Simulation summary

## amorphous phase of In-Ga-Zn-O with 1:3:2 cation stoichiometry, O atom (of those within 4 Å) whose 1s level changes most at an O vacancy (charge 0)
r2SCAN results
remark: such values missed their lab check; a learned potential made the glass
size of the quadrupole coupling C_Q of ¹⁷O (mean over the 3 sites where it's bonded to 1 In and 2 Ga): 5.86 MHz
size of the quadrupole coupling C_Q of ¹⁷O (mean over the 3 sites where it's bonded to 1 In, 2 Ga and 1 Zn): 2.49 MHz

## amorphous In-Ga mixed oxide with a molar In-to-Ga ratio of 3:1, hydroxyl's O at interstitial H (charge -1; with two electrons trapped on metals)
LAK on r2SCAN geometries results
remark: such values missed their lab check; a learned potential made the glass; most sites may ionize in a larger cell; some sites aren't minima in HSE06; some sites include a lasting rearrangement of the glass; most sites are probably less stable than at charge +1
size of the quadrupole coupling C_Q of ¹⁷O (mean over 15 sites): 5.76 MHz
size of the quadrupole coupling C_Q of ¹⁷O (lowest of 15 sites): 1.40 MHz
size of the quadrupole coupling C_Q of ¹⁷O (highest of 15 sites): 7.72 MHz
scatter (1σ) of the size of the quadrupole coupling C_Q of ¹⁷O (over 15 sites): 1.55 MHz
size of the quadrupole coupling C_Q of ¹⁷O (mean over the 6 sites where it's bonded to 2 In): 6.45 MHz
size of the quadrupole coupling C_Q of ¹⁷O (mean over the 5 sites where it's bonded to 3 In): 4.44 MHz

## amorphous InGaZnO4, O atom (of those within 4 Å) whose 1s level changes most at interstitial H (charge -1)
HSE06 on r2SCAN geometries results
remark: such values missed their lab check; a learned potential made the glass; some sites aren't minima in HSE06; some sites include a lasting rearrangement of the glass; most sites probably have a lower form
size of the quadrupole coupling C_Q of ¹⁷O (mean over 63 sites): 3.70 MHz
size of the quadrupole coupling C_Q of ¹⁷O (lowest of 63 sites): 1.21 MHz
size of the quadrupole coupling C_Q of ¹⁷O (highest of 63 sites): 6.31 MHz
scatter (1σ) of the size of the quadrupole coupling C_Q of ¹⁷O (over 63 sites): 1.39 MHz
size of the quadrupole coupling C_Q of ¹⁷O (mean over the 3 sites where it's bonded to 2 Ga and 1 Zn): 5.38 MHz
size of the quadrupole coupling C_Q of ¹⁷O (mean over the 4 sites where it's bonded to 1 Ga and 2 Zn): 3.86 MHz

## amorphous phase of In-Ga-Zn-O with 5:1:3 cation stoichiometry, hydroxyl's O at an O vacancy holding two H (charge +2)
r2SCAN results
remark: such values missed their lab check; a learned potential made the glass; some sites include a lasting rearrangement of the glass
size of the quadrupole coupling C_Q of ¹⁷O (mean over 4 sites): 5.03 MHz
size of the quadrupole coupling C_Q of ¹⁷O (lowest of 4 sites): 4.34 MHz
size of the quadrupole coupling C_Q of ¹⁷O (highest of 4 sites): 5.96 MHz
scatter (1σ) of the size of the quadrupole coupling C_Q of ¹⁷O (over 4 sites): 0.72 MHz

## amorphous phase of In-Ga-Zn-O with 4:2:3 cation stoichiometry, O atom (of those within 4 Å) whose 1s level changes most at an O vacancy holding one H (charge -1; with two electrons trapped on metals)
LAK on r2SCAN geometries results
remark: such values missed their lab check; a learned potential made the glass; most sites may ionize in a larger cell; some sites include a lasting rearrangement of the glass; most sites are probably less stable than at charge +1
size of the quadrupole coupling C_Q of ¹⁷O (mean over 15 sites): 3.64 MHz
size of the quadrupole coupling C_Q of ¹⁷O (lowest of 15 sites): 1.69 MHz
size of the quadrupole coupling C_Q of ¹⁷O (highest of 15 sites): 5.30 MHz
scatter (1σ) of the size of the quadrupole coupling C_Q of ¹⁷O (over 15 sites): 1.22 MHz

## amorphous phase of In-Ga-Zn-O with 1:4:1 cation stoichiometry, hydroxyl's O at interstitial H (charge +1)
HSE06 on r2SCAN geometries results
remark: such values missed their lab check; a learned potential made the glass; some sites include a lasting rearrangement of the glass
size of the quadrupole coupling C_Q of ¹⁷O (mean over 8 sites): 6.28 MHz
size of the quadrupole coupling C_Q of ¹⁷O (lowest of 8 sites): 4.06 MHz
size of the quadrupole coupling C_Q of ¹⁷O (highest of 8 sites): 7.43 MHz
scatter (1σ) of the size of the quadrupole coupling C_Q of ¹⁷O (over 8 sites): 1.10 MHz

## amorphous In-Ga-Zn oxide (In:Ga:Zn = 2:1:2), O atom (of those within 4 Å) whose 1s level changes most at an O vacancy (charge 0)
r2SCAN results
remark: such values missed their lab check; a learned potential made the glass; some sites may ionize in a larger cell
size of the quadrupole coupling C_Q of ¹⁷O (mean over 16 sites): 3.40 MHz
size of the quadrupole coupling C_Q of ¹⁷O (lowest of 16 sites): 0.67 MHz
size of the quadrupole coupling C_Q of ¹⁷O (highest of 16 sites): 5.24 MHz
scatter (1σ) of the size of the quadrupole coupling C_Q of ¹⁷O (over 16 sites): 1.34 MHz
size of the quadrupole coupling C_Q of ¹⁷O (mean over the 4 sites where it's bonded to 2 Ga and 1 Zn): 4.39 MHz
size of the quadrupole coupling C_Q of ¹⁷O (mean over the 4 sites where it's bonded to 2 In and 2 Zn): 2.92 MHz

## amorphous Ga2O3, hydroxyl's O at interstitial H (charge +1)
HSE06 on r2SCAN geometries results
remark: such values missed their lab check; a learned potential made the glass; some sites include a lasting rearrangement of the glass
size of the quadrupole coupling C_Q of ¹⁷O (mean over 16 sites): 6.16 MHz
size of the quadrupole coupling C_Q of ¹⁷O (lowest of 16 sites): 3.15 MHz
size of the quadrupole coupling C_Q of ¹⁷O (highest of 16 sites): 7.83 MHz
scatter (1σ) of the size of the quadrupole coupling C_Q of ¹⁷O (over 16 sites): 1.12 MHz

## amorphous In-Zn mixed oxide with a molar In-to-Zn ratio of 1:5, hydroxyl's O at interstitial H (charge -1; with two electrons trapped on metals)
r2SCAN results
remark: such values missed their lab check; a learned potential made the glass; most sites may ionize in a larger cell; some sites include a lasting rearrangement of the glass; most sites are probably less stable than at charge +1
size of the quadrupole coupling C_Q of ¹⁷O (mean over 8 sites): 5.17 MHz
size of the quadrupole coupling C_Q of ¹⁷O (lowest of 8 sites): 3.17 MHz
size of the quadrupole coupling C_Q of ¹⁷O (highest of 8 sites): 6.98 MHz
scatter (1σ) of the size of the quadrupole coupling C_Q of ¹⁷O (over 8 sites): 1.42 MHz
size of the quadrupole coupling C_Q of ¹⁷O (mean over the 3 sites where it's bonded to 1 In and 2 Zn): 5.09 MHz
size of the quadrupole coupling C_Q of ¹⁷O (mean over the 3 sites where it's bonded to 3 Zn): 4.42 MHz

## amorphous In-Ga-Zn oxide (In:Ga:Zn = 1:2:1), O atom (of those within 4 Å) whose 1s level changes most at an O vacancy (charge 0)
r2SCAN results
remark: such values missed their lab check; a learned potential made the glass; some sites include a lasting rearrangement of the glass
size of the quadrupole coupling C_Q of ¹⁷O (mean over 16 sites): 4.83 MHz
size of the quadrupole coupling C_Q of ¹⁷O (lowest of 16 sites): 2.44 MHz
size of the quadrupole coupling C_Q of ¹⁷O (highest of 16 sites): 6.24 MHz
scatter (1σ) of the size of the quadrupole coupling C_Q of ¹⁷O (over 16 sites): 1.26 MHz
size of the quadrupole coupling C_Q of ¹⁷O (mean over the 4 sites where it's bonded to 2 Ga and 1 Zn): 5.59 MHz
size of the quadrupole coupling C_Q of ¹⁷O (mean over the 4 sites where it's bonded to 1 In, 1 Ga and 1 Zn): 4.70 MHz

## amorphous phase of In-Ga-Zn-O with 10:1:1 cation stoichiometry, hydroxyl's O at interstitial H (charge +1)
LAK on r2SCAN geometries results
remark: such values missed their lab check; a learned potential made the glass; some sites aren't minima in HSE06; some sites include a lasting rearrangement of the glass
size of the quadrupole coupling C_Q of ¹⁷O (mean over 15 sites): 5.52 MHz
size of the quadrupole coupling C_Q of ¹⁷O (lowest of 15 sites): 3.99 MHz
size of the quadrupole coupling C_Q of ¹⁷O (highest of 15 sites): 6.99 MHz
scatter (1σ) of the size of the quadrupole coupling C_Q of ¹⁷O (over 15 sites): 1.01 MHz
size of the quadrupole coupling C_Q of ¹⁷O (mean over the 4 sites where it's bonded to 2 In): 5.97 MHz
size of the quadrupole coupling C_Q of ¹⁷O (mean over the 4 sites where it's bonded to 2 In and 1 Zn): 5.12 MHz

## amorphous Ga-Zn oxide (Ga:Zn = 1:5), O atom (of those within 4 Å) whose 1s level changes most at interstitial H (charge -1)
HSE06 on r2SCAN geometries results
remark: such values missed their lab check; a learned potential made the glass; some sites include a lasting rearrangement of the glass; most sites probably have a lower form
size of the quadrupole coupling C_Q of ¹⁷O (mean over 8 sites): 3.28 MHz
size of the quadrupole coupling C_Q of ¹⁷O (lowest of 8 sites): 1.66 MHz
size of the quadrupole coupling C_Q of ¹⁷O (highest of 8 sites): 5.06 MHz
scatter (1σ) of the size of the quadrupole coupling C_Q of ¹⁷O (over 8 sites): 1.27 MHz

## amorphous phase of In-Ga-Zn-O with 1:1:4 cation stoichiometry, hydroxyl's O at interstitial H (charge +1)
r2SCAN results
remark: such values missed their lab check; a learned potential made the glass; some sites include a lasting rearrangement of the glass
size of the quadrupole coupling C_Q of ¹⁷O (mean over the 3 sites where it's bonded to 3 Zn): 4.92 MHz

## amorphous In-Zn mixed oxide with a molar In-to-Zn ratio of 1:1, O atom (of those within 4 Å) whose 1s level changes most at an O vacancy (charge +2)
LAK on r2SCAN geometries results
remark: such values missed their lab check; a learned potential made the glass; some sites aren't minima in HSE06; some sites include a lasting rearrangement of the glass
size of the quadrupole coupling C_Q of ¹⁷O (mean over 16 sites): 2.80 MHz
size of the quadrupole coupling C_Q of ¹⁷O (lowest of 16 sites): 1.47 MHz
size of the quadrupole coupling C_Q of ¹⁷O (highest of 16 sites): 6.02 MHz
scatter (1σ) of the size of the quadrupole coupling C_Q of ¹⁷O (over 16 sites): 1.19 MHz
size of the quadrupole coupling C_Q of ¹⁷O (mean over the 6 sites where it's bonded to 2 In and 2 Zn): 2.48 MHz
size of the quadrupole coupling C_Q of ¹⁷O (mean over the 4 sites where it's bonded to 3 In and 1 Zn): 2.03 MHz

## amorphous In-Ga-Zn oxide (In:Ga:Zn = 1:3:6), O atom (of those within 4 Å) whose 1s level changes most at an O vacancy holding one H (charge -1; with two electrons trapped on metals)
r2SCAN results
remark: such values missed their lab check; a learned potential made the glass; some sites may ionize in a larger cell; some sites aren't minima in HSE06; some sites include a lasting rearrangement of the glass; most sites are probably less stable than at charge +1
size of the quadrupole coupling C_Q of ¹⁷O (mean over 12 sites): 3.21 MHz
size of the quadrupole coupling C_Q of ¹⁷O (lowest of 12 sites): 1.07 MHz
size of the quadrupole coupling C_Q of ¹⁷O (highest of 12 sites): 5.38 MHz
scatter (1σ) of the size of the quadrupole coupling C_Q of ¹⁷O (over 12 sites): 1.61 MHz

## amorphous phase of In-Ga-Zn-O with 5:1:6 cation stoichiometry, hydroxyl's O at interstitial H (charge -1; with two electrons trapped on metals)
LAK on r2SCAN geometries results
remark: such values missed their lab check; a learned potential made the glass; most sites may ionize in a larger cell; some sites aren't minima in HSE06; most sites include a lasting rearrangement of the glass; most sites are probably less stable than at charge +1
size of the quadrupole coupling C_Q of ¹⁷O (mean over the 4 sites where it's bonded to 1 In and 2 Zn): 5.26 MHz